BaZnO2 (space group Pnma), (100) surface, 9.0 Å film / PBEsol / ionization potential 3.2 eV
ZnPS3 (space group P-1), 2D form, 1 layer thick / HSE06+D3 / ionization potential 7.1 eV
HfSnPtS6 (hafnium tin platinum sulfide), 2D form / N12 / ionization potential 6.5 eV
(110) In3P2Sb surface (space group Cmc21), thickness t = 8.4 Å / PBEsol / ionization potential 5.2 eV
Hf2VS6 (hafnium vanadium sulfide) (space group R-3), 2D form, 1 layer thick / HSE06+D3(BJ) / ionization potential 6.7 eV
Mo5Se9Te (space group Cm), sheet, 1 layer / rev-vdW-DF2 (remark: doubtful) / ionization potential 5.6 eV
BaCaCdSb2 (space group Cmc21), (100) surface, 9.4 Å film / HSE12s / ionization potential 4.0 eV
silver antimony sulfide (AgSbS2) (space group Pnma), (100) slab, thickness t = 9.3 Å / HSE06 / ionization potential 6.1 eV
Sn2WMo2S10 (tin tungsten molybdenum sulfide) (space group Cm), 2D form, 1 layer thick / rVV10 / ionization potential 6.1 eV
(010) InGa4As4Sb surface (space group Imm2), thickness t = 8.3 Å / PBEsol+D3 / ionization potential 4.6 eV
Al2NP (space group R3m), (11-20) surface, 8.7 Å film / PBEsol / ionization potential 5.0 eV
PtTeCl2, point defect V_Pt⁰ in a sheet, supercell size: 32 atoms / PBEsol (remark: doubtful) / ionization potential 6.5 eV
(110) Pb5S3Se2 surface (space group I4/mmm), thickness t = 6.0 Å / r2SCAN / ionization potential 4.5 eV
SrSnS2 (space group Cm), (010) surface, 8.8 Å film / TASK / ionization potential 3.5 eV
La2GeI2 (space group P-3m1), 2D form, 2-layer / rVV10 / ionization potential 5.0 eV
In2AlGaS3Se, sheet / PBEsol+D3 (remark: doubtful) / ionization potential 6.1 eV
(010) SiGe surface (space group Cm), d_slab = 3.9 Å, hydrogen termination / r2SCAN / ionization potential 5.1 eV
TlAu3O6 (thallium gold oxide) (space group C2/m), 2D form, 1 layer thick / HSE06+D3 / ionization potential 7.5 eV
InSbTe3 (space group Pnma), sheet, 4 layers / r2SCAN+rVV10+SOC / ionization potential 5.0 eV
RbLuO2 (rubidium lutetium oxide) (space group P63/mmc), (11-20) slab, thickness t = 8.5 Å / BEEF-vdW / ionization potential 3.1 eV
(110) Pb2SeTe surface (space group P2/m), thickness t = 3.8 Å / HSE06 / ionization potential 4.5 eV
Ba2CaWO6 (space group C2/m), (010) surface, 11.8 Å film / HSE06 / ionization potential 6.0 eV
BiGaO3 (bismuth gallium oxide) (space group Pmc21), (010) slab, thickness t = 11.8 Å / HISS / ionization potential 6.4 eV
(001) TlO4Br surface (space group Pnma), thickness t = 7.6 Å / LDA / ionization potential 7.5 eV